amorphous HfO2 with 6.7 OH/nm², reaction [C2H2N3]* + HfCl4 → Cl* + [C2H2N3]HfCl3* at a full inhibitor layer of 1,2,4-triazole (bound by triazole + OH* → C2H2N3* + H2O; 4.2 per nm²), at a gas pressure of 10 Pa, in a 1.19 nm² simulation cell / transition-state theory on ωB97M-V//r²SCAN+rVV10 (remark: not checked against measurements; from a constrained structure, not a true saddle; one patch of a glass that a learned potential made; the product can fall back, so it assumes a further step that takes 1 s; with estimated vibrations) / base-10 logarithm of the per-site net rate in s⁻¹ at 150 °C, assuming no competing reactions: -0.2 / base-10 logarithm of the per-site net rate in s⁻¹ at 250 °C, assuming no competing reactions: -0.1 / base-10 logarithm of the per-site net rate in s⁻¹ at 350 °C, assuming no competing reactions: -1.8